{"formula": "MgHfCuZn", "sg": "F-43m", "xc": "WC", "density of states within about 0.2 eV of the Fermi energy [states/eV per atom]": 0.397, "mean Fermi velocity ⟨v_F⟩ [10⁵ m/s]": 6.310}